DFT results

Compound & Symmetry & Case & Functional & Remark & Result \\
\hline
spinel CdY₂S₄ & Fd-3m & pressure: 0.5 GPa & GGA-PBEsol & doubtful & static εr 14.2 \\
orthorhombic InAu₂ & Amm2 & - & GGA-PBE & - & unit-cell parameter a 4.396 Å; lattice parameter b 3.347 Å; cell length c 16.47 Å; density 13.95 g cm⁻³; mean nearest-neighbour distance 2.875 Å; shortest center-to-vertex distance in the Au coordination polyhedron 2.852 Å \\
monoclinic FeMnCu₂O₄ & C2/c & - & r2SCAN meta-GGA & - & max. atomic spin moment ms 4.310 μ_B \\
cubic Cd₃Li & Pm-3m & - & GGA-PBEsol & - & single-crystal elastic constant C44 24.30 GPa; ν_VRH 0.346; isotropic aggregate VP 3.110 km s⁻¹; transverse wave speed cT in a polycrystalline solid 1.507 km s⁻¹; θD from the mean sound velocity 187.9 K \\
hexagonal ordered Si₀.₅Ge₀.₅ & P-6m2 & -1% strain applied along the [11-20] axis & GFN1-xTB (tight binding) & - & lowest zone-centre optic mode frequency (negative when imaginary) 61.85 1/cm \\
Pd2PSb2I & P21 & - & vdW-DF & - & average volume per atom 24.8 A^3/atom \\
cuprite Cu₂O & - & - & GGA-PBE & - & lowest zone-centre optic mode frequency (negative when imaginary) 67.00 1/cm \\
trigonal ordered Cd₀.₈Hg₀.₂Se & P3m1 & P3m1 chemical order, 20% hetero-pairs & DFT-LDA & - & average volume per atom 27.7 A^3/atom \\